Calculated properties

compound & symmetry & case & theory & remark & RMS atomic displacement from lattice sites [angstrom] & largest principal strain against the perfect crystal at equal volume (in any cell, uncertain by up to 2 points) [%] \\
\hline
tantalum(III) nitride (TaN) & Fm$\bar{3}$m & random substitution of nitrogen by oxygen, 12.0 defects per 100 lattice sites, i.e. 24% of the N sublattice & PBEsol & the perfect host distorts too; part may come from the host's own distortion; the lattice partly rebuilt itself on relaxing; a cell changed shape, which a film might not allow & 0.41 & 16.9 \\
Al3Zr & I4/mmm & randomly placed Zr atoms on Al sites, D023 structure, 12.0 per 100 lattice sites, or 16% of the Al sites & PBEsol & - & 0.13 & 2.2 \\
zirconium monosilicide (ZrSi) & Cmcm & random substitution of zirconium by silicon, 6.2 defects per 100 lattice sites, i.e. 12% of the Zr sublattice & PBEsol & many defects may have changed form on relaxing; not fully relaxed & 0.24 & 1.1 \\
tantalum heminitride (Ta$_{2}$N) & P$\bar{3}$m1 & random substitution of nitrogen by oxygen, 3.0 defects per 100 lattice sites, i.e. 9% of the N sublattice & PBEsol & - & 0.04 & 0.8 \\
Al$_{3}$Ni & Pnma & random substitution of nickel by aluminum, 6.2 defects per 100 lattice sites, i.e. 25% of the Ni sublattice & PBEsol & many defects may have changed form on relaxing; a cell changed shape, which a film might not allow & 0.21 & 3.4 \\
nickel disilicide (NiSi$_{2}$) & Fm$\bar{3}$m & randomly distributed Ni vacancies, 2.9 defects per 100 lattice sites, i.e. 9% of the Ni sublattice & PBEsol & - & 0.06 & 0.4 \\
titanium(IV) carbide (TiC) & Fm$\bar{3}$m & random substitution of carbon by oxygen, 5.8 defects per 100 lattice sites, i.e. 12% of the C sublattice & PBEsol & - & 0.04 & 0.1 \\
PtSi & Pnma & randomly placed Pt atoms on Si sites, 12.0 per 100 lattice sites, or 24% of the Si sites & PBEsol & the perfect host distorts too; part may come from the host's own distortion; the lattice partly rebuilt itself on relaxing; a cell changed shape, which a film might not allow & 0.39 & 7.7 \\